Crystal & System & Method & Remark & Result \\
\hline
Si-N cleavage reaction in the SiN_x wet etch by aqueous NH3 (model cluster SiF3-NHSiH3) & associative pathway, 3 additional explicit waters, etchant concentration 1 mol/L & ωB97M-V/C-PCM//B3LYP-D4 & this method missed its lab check; ωB97M-V's Si-N barriers are far below those from measured etch rates & log10(k_Eyring/s⁻¹) per bond at 25 °C with 1 mol/L etchant 4.6 \\
the aqueous cleavage of the Si-O bond of Si(OSiH3)3-OH (a cluster model of SiO2) by OH⁻ with N(CH3)4⁺ & 3 further explicit waters, etchant at 1 mol/L, its parts already together, associative path & r²SCAN-D4/SMD//B3LYP-D4 & this method missed its lab check; the change with temperature is unreliable & log10(k_Eyring/s⁻¹) per bond at 80 °C with 1 mol/L pre-associated etchant 2.8 \\
aqueous cleavage of the Si-O bond of Si(CH=CH2)(CH3)2-OSiH3 (a cluster model of a silylated oxide or low-k film) by OH⁻ & associative pathway, 3 additional explicit waters, etchant concentration 1 mol/L & LC-ωPBE-D3(BJ)/SMD//B3LYP-D4 & this method missed its lab check; the change with temperature is unreliable & log10(k_Eyring/s⁻¹) per bond at 80 °C with 1 mol/L etchant 0.7 \\
cleavage of the Ti–O bond by aqueous OH⁻ in the TiF3-OTi(OH)3 cluster model of TiO2 & with 3 extra water molecules treated explicitly, 1 mol L⁻¹ etchant, via hydrolysis & LC-ωPBE-D3(BJ)/SMD//B3LYP-D4 & this method missed its lab check; the change with temperature is unreliable; rough, as its top isn't a saddle; the metal has fewer neighbors than in many solids, so may react far more easily than its film; the metal may hold too few waters; ωB97M-V's barriers on metals are below measured ones; forms with a further bridge, which can be much lower, were left out & log10(k_Eyring/s⁻¹) per bond at 80 °C with 1 mol/L etchant 8.5 \\
the aqueous cleavage of the Si-C bond of Si(CH3)(OH)2-CH3 (a cluster model of a low-k organosilicate) by water & 3 further explicit waters, in pure water, dissociative path & ωB97M-V/C-PCM//B3LYP-D4 & this method missed its lab check; the change with temperature is unreliable & log10 of the per-bond transition state theory rate in s⁻¹ at 80 °C in pure H2O -19.4; log10 of the per-bond transition state theory rate in s⁻¹ at 160 °C in pure H2O -15.1 \\
breaking of the Si–O bond in the SiO2 model compound Si(OSiH3)3-OH by the HO2⁻ ion (its O–O bond remaining unbroken) under aqueous conditions & associative pathway, 3 additional explicit waters, etchant concentration 1 mol/L & r²SCAN-D4/SMD//B3LYP-D4 & this method missed its lab check; the change with temperature is unreliable & log10(k_Eyring/s⁻¹) per bond at 80 °C with 1 mol/L etchant 2.6 \\
cleavage of the Si–C bond in Si(OH)3-CH3, a molecular model of low-k organosilicate glass, by aqueous HF & associative pathway, 4 additional explicit waters, etchant concentration 1 mol/L & r²SCAN-D4/SMD//B3LYP-D4 & this method missed its lab check; the change with temperature is unreliable & log10(k_Eyring/s⁻¹) per bond at 80 °C with 1 mol/L etchant -11.1 \\
the aqueous cleavage of the Si-N bond of SiF2-NH in the ring SiF2NH(SiH2NH)3 (a cluster model of silicon nitride) by F⁻ & 3 further explicit waters, etchant at 1 mol/L, associative path & ωB97M-V/C-PCM//B3LYP-D4 & this method missed its lab check; the change with temperature is unreliable; ωB97M-V's Si-N barriers are far below those from measured etch rates & log10(k_Eyring/s⁻¹) per bond at 80 °C with 1 mol/L etchant 2.6 \\
the aqueous oxidation of the Si-B bond of SiH2(OH)-BH3⁻ (a cluster model of boron-doped silicon) by H2O2 with HF & 3 further explicit waters, etchant at 1 mol/L, its parts already together, one-step oxidation & DLPNO-CCSD(T)/CBS//B3LYP-D4 plus ωB97M-V/SMD solvation & this method missed its lab check; the change with temperature is unreliable; another of the molecules may react from a side branch more easily; B3LYP-D4 and ωB97M-V disagree, so the saddle may be misplaced & log10(k_Eyring/s⁻¹) per bond at 80 °C with 1 mol/L pre-associated etchant -4.9 \\
HF2⁻-induced cleavage of the Si-C bond of Si(OH)3-C6H5 in water (cluster model of an as-deposited or plasma-treated low-k film) & associative pathway, 3 additional explicit waters, etchant concentration 1 mol/L & PBE0-D3(BJ)/SMD//B3LYP-D4 & this method missed its lab check; the change with temperature is unreliable & log10(k_Eyring/s⁻¹) per bond at 80 °C with 1 mol/L etchant -6.8 \\
the aqueous cleavage of the Si-O bond of SiF-O at a corner of the prism Si6O9, on the edge between its two triangles, whose other corners bear H (a cluster model of SiO2) by H3PO4 & 3 further explicit waters, etchant at 1 mol/L, associative path & ωB97M-V/C-PCM//B3LYP-D4 & this method missed its lab check; the change with temperature is unreliable; the vibrations don't confirm a saddle & log10(k_Eyring/s⁻¹) per bond at 80 °C with 1 mol/L etchant 0.6; log10(k_Eyring/s⁻¹) per bond at 160 °C with 1 mol/L etchant 0.8 \\
oxidation of the Si-Si bond of SiF2-Si by H2O2 with HCl in water, on an edge of a ten-atom silicon cage capped with H as on a (100) face (cluster model) & 3 additional explicit water molecules, 1 M preassociated etchant, stepwise oxidation & LC-ωPBE-D3(BJ)/SMD//B3LYP-D4 & this method missed its lab check; the change with temperature is unreliable & log10(k_Eyring/s⁻¹) per bond at 80 °C with 1 mol/L pre-associated etchant -1.6 \\